Computed values

According to r2SCAN, tetragonal Mg2IrAg in P4/mmm has an Ir 5d projected DOS at the Fermi level (states/eV per Ir atom) of 0.30 and an Ag 4d projected DOS at the Fermi level (states/eV per Ag atom) of 0.033.
At the r2SCAN+rVV10 level, triclinic C26H22Bi2Br6S4 in P-1 shows a bulk-to-shear modulus ratio of 1.86, a longitudinal sound velocity of 2.74 km s⁻¹, a transverse speed of sound of 1.53 km s⁻¹, a mean acoustic wave velocity of 1.70 km s⁻¹, a θ_D of 213 K and an amorphous limit of the lattice thermal conductivity of 0.57 W/mK.
According to r2SCAN+rVV10, KAgScTe3 in P21/m has an Ag 4d projected DOS at the Fermi level (states/eV per Ag atom) of 0.12, a Sc 3d projected DOS at the Fermi level (states/eV per Sc atom) of 0.12, a Te 5s projected DOS at the Fermi level (states/eV per Te atom) of 0.005 and a Te 5p projected DOS at the Fermi level (states/eV per Te atom) of 0.48.
According to r2SCAN+rVV10, rhombohedral NbSeI in R3m has a magnetic moment of 0.17 Bohr magnetons per atom.
At the r2SCAN level, tetragonal Mg5Au4In in P4/mmm shows an Au 5d projected DOS at the Fermi level (states/eV per Au atom) of 0.042, an In 5s projected DOS at the Fermi level (states/eV per In atom) of 0.13 and an In 5p projected DOS at the Fermi level (states/eV per In atom) of 0.43.
At the r2SCAN level, tetragonal TiCrPd14 in P4/mmm shows a magnitude of C_Q(Cr) of 5.08 MHz and a highest pure quadrupole resonance frequency of chromium of 2.54 MHz.
At the r2SCAN level, weberite-type La3NbO7 in Pnma shows a modulus of hydrostatic compression of 101 GPa.
According to r2SCAN, monoclinic Ba2CoN2 in C2/m has a 5p orbital population per Ba atom (occupied states) of 5.9, a centroid of the occupied Ba 5p PDOS (E_VBM = 0) of -13.58 eV, a 3d orbital population per Co atom (occupied states) of 7.4, a centroid of the occupied Co 3d PDOS (E_VBM = 0) of -2.80 eV, a 2p orbital population per N atom (occupied states) of 4.5 and a centroid of the occupied N 2p PDOS (E_VBM = 0) of -3.05 eV.
According to r2SCAN, monoclinic Na2UZrN4 in P2/m has a U-site V_zz of 65.4 ×10²¹ V/m², a η of the EFG at U of 0.43, a Zr-site V_zz of 10.3 ×10²¹ V/m², a η of the EFG at Zr of 0.59, a magnitude of C_Q(Zr) of 44.0 MHz and a highest pure quadrupole resonance frequency of zirconium of 12.5 MHz.
At the r2SCAN level, La2Y3 in R-3m shows an atomic volume of 35.1 Å3/atom.
According to r2SCAN+U, MnFeSiO4 in Pnma has an effective mass of holes in the b direction of 8.6 m_0, a hole effective mass along c of 11 m_0 and a hole effective mass along a of 46 m_0.
At the r2SCAN level, tetragonal PrPd2As2 in I4/mmm shows a plasma energy ħω_p of 4.42 eV, a square root of the mean-square Fermi velocity of 6.92 ×10⁵ m/s, a bulk resistivity × electron mean free path of 17.8 ×10⁻¹⁶ Ω m², a ħω_p,min of 4.10 eV, a highest plasma frequency ω_p in any direction of 4.99 eV and a resistivity × MFP along the best axis of 13.7 ×10⁻¹⁶ Ω m².